Simulation summary

With DFT (r2SCAN), we obtain for Cu2Mo4O13(012) (P2/c) (remark: perhaps lowered by a distortion) a surface formation energy of 0.45 J/m2.
Calculations on Y4C4Te(011) (P-1) with r2SCAN+rVV10 yield a surface formation energy of 0.88 J/m2.
Calculations on Ni9Ir2Zn(10-11) (P-3m1) with DFT (r2SCAN) yield a surface formation energy of 2.22 J/m2.
With DFT (r2SCAN), we obtain for SrNiCu4(201) (Cmmm) (non-spin-polarized) a surface formation energy of 1.25 J/m2.
With DFT (r2SCAN), we obtain for LiTa4Os5(110) (C2/m) a surface formation energy of 2.98 J/m2.
With r2SCAN+rVV10, we obtain for the (110) surface of VSe2 (Pnnm) a surface formation energy of 0.88 J/m2.
Calculations on Ni3GaAlSi4(132) (Imm2) (non-spin-polarized) with DFT (r2SCAN) yield a surface formation energy of 1.60 J/m2.
Calculations on Ac2Hf2O7(331) (Fd-3m) with DFT (r2SCAN) yield a surface formation energy of 1.24 J/m2.
Calculations on CsBeNbSe4(100) (I-4) with DFT (r2SCAN) yield a surface formation energy of 0.10 J/m2.
Calculations on K4H(OH)3(11-23) (R3m) with DFT (r2SCAN) (remark: perhaps lowered by a distortion) yield a surface formation energy of 0.23 J/m2.
Calculations on LiCrF6(100) (Pna21) with r2SCAN+U+rVV10 yield a surface formation energy of 0.24 J/m2.
With r2SCAN+rVV10, we obtain for CsRb3Cd4Cl12(110) (Pm) a surface formation energy of 0.39 J/m2.